First-principles data

monoclinic Bi3InSn2Se8 in C2/m, monoclinic was studied in r2SCAN+rVV10, where its E_form equals -0.48 eV per atom.